Computed values

- Si3C (space group P-4m2), As substituting for Si (As_Si) (next to 2 C), +1.2% biaxial strain in the (001) plane, 1/24 doping: PET-OMAD-S (machine-learned potential) substitution energy 1.23 eV
- GeSi4C (space group P3m1), Sb substituting for Ge (Sb_Ge), 1 of 4 replaced: LDA substitution energy 0.83 eV
- ordered Sc0.6Al0.4N (space group C2/m), Si substituting for N (Si_N) (next to 4 Al and 2 Sc), 1 of 15 replaced: PBEsol substitution energy 7.36 eV
- MgAl2SiO6 (space group P-3m1), In substituting for Mg, 1 in 4: PBE+D3(BJ) substitution energy 4.55 eV
- NbNi3 (space group Pmmn), Mo substituting for Nb, 1 in 8: optB88-vdW (remark: doubtful: it includes the strain energy of another functional's geometry) substitution energy 0.85 eV
- Cs2IBr (space group I4/mmm), Te substituting for Br, under -0.8% of biaxial strain in the (001) plane, 1 in 8: PET-OMat-S (machine-learned potential) substitution energy 2.66 eV
- CoNiSi2 (space group Pmc21), Sn substituting for Si (next to 4 Co, 2 Ni and 2 Si), 1 in 16: r2SCAN substitution energy 1.61 eV
- ordered In0.5Al0.5Sb (space group P-4m2), Sn substituting for Sb (Sn_Sb), 1 of 16 replaced: PBEsol (remark: doubtful) substitution energy 0.72 eV
- CdGePAs (space group R3m), Si substituting for As, 1 in 7: LDA (remark: doubtful: it includes the strain energy of another functional's geometry) substitution energy 0.87 eV
- Ga2Al2As3Bi (space group Pm), P substituting for As (P_As) (site 2 of 3), 1 of 12 replaced: PBEsol substitution energy -0.10 eV
- rock-salt NaI, Li substituting for Na (Li_Na), 1 of 16 replaced: MACE-MPA-0 (machine-learned potential) substitution energy 0.24 eV
- Ge2SiC (space group P-4m2), Sb substituting for Ge, 1 in 16: r2SCAN substitution energy 1.22 eV